Simulation summary

We ran optB88-vdW on rev-vdW-DF2 geometries on an ordered monolayer of the carboxylic acid C5H10O2 (R-COOH → RCOO* + ½ H2, R = butyl) on bare Pt(111) surface (remark: this kind of calculation missed its lab check) and found that its surface coverage that minimizes the energy per molecule (out of 3.75, 4.28 and 5) is 4.28 molecules/nm².